We ran HSE06 hybrid DFT on zinc-blende InP and found that its theoretical E_g is 1.36 eV. Experimentally, InP (F-43m) has a band gap of 1.34 eV (cubic, 293 K).